First-principles data

PBEsol gives Cu2InAlO4 [P-3m1] (+2% biaxial strain in the (10-10) plane, other dimensions held) a strain-induced change in total energy of 12.04 meV atom⁻¹ and a mean biaxial stress (tension positive) of 7.840 GPa.